{"compound": "aqueous conversion of [MoCl(OH)5]²⁻ (octahedral, triplet) to [MoOCl(OH)3]²⁻ (trigonal bipyramidal, singlet)", "system": "reaction balanced with liquid water", "method": "ωB97M-V/SMD//B3LYP-D4 with no outer waters", "remark": "not checked against measurements", "standard Gibbs energy change at 25 °C [kJ/mol]": 7.8}
{"compound": "dissociative electron ionisation of an isolated BHI₂ molecule into BI₂⁺, atomic hydrogen and 2 outgoing electrons", "method": "r2SCAN-D4//ωB97X-D3(BJ)", "remark": "not checked against measurements", "thermochemical threshold energy at 0 K [eV]": 10.98}
{"compound": "splitting of the silicon–hydrogen bond of Si(GeH₃)(SiH₃)₂–H (a cluster mimicking SiGe) by solvent water", "system": "3 additional explicit water molecules, pure water, associative mechanism", "method": "PBE0-D3(BJ)/SMD//B3LYP-D4", "remark": "this method missed its lab check; the change with temperature is unreliable", "log10 of the Eyring rate per bond in s⁻¹ (80 °C, in pure water)": -7.4, "log10 of the Eyring rate per bond in s⁻¹ (160 °C, in pure water)": -5.2}
{"compound": "otherwise H-covered GaN(0001)-2×2 with N adatoms", "system": "reaction C2H5* + H* → C2H6(g) (recombinative desorption) at an adatom and the nearest rest atom (N-C2H5 and Ga-H), 1.05 nm² cell", "method": "r2SCAN+rVV10", "remark": "this method missed its lab check on barriers; the reference surface relaxed to a lower form", "activation barrier [eV]": 3.76, "reverse barrier (from the adsorbed products) [eV]": 2.02}